Simulation summary

| crystal | symmetry | system | functional | remark | highest transition-state energy, with the substitutional dopant as the zero of energy [eV] |
|---|---|---|---|---|---|
| Ti | P63/mmc | interstitial cobalt (Co_i) diffusion | DFT-r2SCAN | this method missed its lab check; a lower path may be missing | 0.98 |